Compound & Space group & Functional & B$_{0}$ [GPa] \\
\hline
Fe$_{6}$Co$_{5}$Ni & P-3m1, #164 & SevenNet-l3i5 (machine-learned potential) & 263 \\